Simulation summary

* C$_{10}$H$_{6}$Cl$_{2}$AuI$_{4}$N$_{2}$ (P$\bar{1}$): LDA (remark: doubtful: it includes the strain energy of another functional's geometry) formation enthalpy -0.03 eV/atom
* ScAuGa (C2/m): r2SCAN formation enthalpy -0.78 eV/atom
* Li7Ni3 (C2/m): LDA (remark: doubtful: it includes the strain energy of another functional's geometry) formation enthalpy 0.13 eV/atom
* UCuP$_{2}$ (I4/mmm): LDA formation enthalpy -0.64 eV/atom
* ZrHfO4 (Pmmm): PBEsol formation enthalpy -3.56 eV/atom
* CoPt$_{2}$Zn (P4mm): SevenNet-0 (machine-learned potential) formation enthalpy -0.13 eV/atom
* Cr2FePtNi2 (P4mm): PBEsol formation enthalpy 0.01 eV/atom
* SrCaCo$_{8}$Sn$_{4}$ (I422): PBEsol formation enthalpy -0.12 eV/atom
* Hg$_{2}$Cd$_{3}$S$_{3}$Se$_{2}$ (R3m): PBEsol formation enthalpy -0.42 eV/atom
* La5YSb6 (C2/m): TM (remark: doubtful: it includes the strain energy of another functional's geometry) formation enthalpy -1.27 eV/atom
* Ba$_{2}$Ca$_{2}$PBiS (I4mm): LDA (remark: doubtful: it includes the strain energy of another functional's geometry) formation enthalpy -1.32 eV/atom
* HfAlNbN₃ (P3̄m1, trigonal), P3̄m1 ordering, 33% unlike pairs: LAK (remark: doubtful: it includes the strain energy of another functional's geometry) formation enthalpy -1.30 eV/atom